BAs in P3m1, sheet, 3 layers by rev-vdW-DF2 → mean distance to the nearest neighbour 1.956 Å, height between the outermost atoms 7.428 Å, mean spacing of the layers 3.689 Å